Computed values

Within r2SCAN, the (102) facet of DyPt2Ge2 (I4/mmm) (remark: perhaps lowered by a distortion) is found to have a surface energy of 0.89 J/m2. Within r2SCAN+rVV10, the (10-1) facet of Mg4Al (C2/m) is found to have a surface energy of 0.78 J/m2. Within r2SCAN, the (112) facet of TbIrGa3 (Pnma) is found to have a surface energy of 1.35 J/m2. Within r2SCAN, the (21-30) facet of SmMgPt (P-62m) is found to have a surface energy of 1.14 J/m2. The (013) surface of La5N4 (Immm) was studied in r2SCAN, where its surface energy equals 0.87 J/m2. The (12-1) facet of Pd5B (P21/c) was studied in RPBE, where its surface energy equals 1.22 J/m2. Within r2SCAN, the (102) facet of YPd4Si2 (Pnma) is found to have a surface energy of 1.32 J/m2. The (401) surface of La5Pb2Sn2 (Cmce) was studied in r2SCAN+rVV10 (remark: perhaps lowered by a distortion), where its surface energy equals 1.06 J/m2. The (010) surface of Hg2WO4 (C2/c) was studied in r2SCAN, where its surface energy equals 0.23 J/m2. Within r2SCAN, the (112) surface of Cr2B (Fddd) is found to have a surface energy of 3.26 J/m2. The (101) facet of YIrCu (Imma) was studied in r2SCAN+rVV10, where its surface energy equals 1.93 J/m2. Within r2SCAN, the (001) surface of BiZr2O2 (I4/mmm) is found to have a surface energy of 0.89 J/m2. The (101) facet of GdPd3As2 (C2/m) was studied in r2SCAN, where its surface energy equals 1.11 J/m2. Within r2SCAN, the (101) surface of CsRb7Na16Sb8Se32 (I-42m) is found to have a surface energy of 0.26 J/m2. Within r2SCAN, the (112) facet of TaNi3Pt4 (I4/mmm) is found to have a surface energy of 2.20 J/m2. Within r2SCAN, the (001) surface of Co2Mn3O8 (Pmn21) (remark: may be polar) is found to have a surface energy of 0.87 J/m2.